[LDA] WMoS2Se2 (Pm): electron band mass = 0.61 m_0
[HSE06@PBE] ordered Sn0.5Ge0.5S, Al_Sn center in a sheet, 25% Al-doped: computed HOMO-LUMO gap = 0.650 eV, total spin magnetic moment of the cell = 1 Bohr magnetons, largest local spin magnetic moment μ_spin = 0.151 Bohr magnetons
[PBEsol] VPtSi (F-43m), (110) face, film 8.1 angstroms in thickness: E_surf = 1.94 J/m^2
[revTPSS] Mg4S2SeTe (Imma), P_S center (site 1 of 2), 1 out of 8 (remark: doubtful): total spin magnetic moment of the cell = 0.195 Bohr magnetons, largest local spin magnetic moment μ_spin = 0.028 Bohr magnetons